DFT results

[PET-MAD-S 1.6 (machine-learned potential)] W4Ge3Si5 (space group #8): bulk modulus B_0 = 192 GPa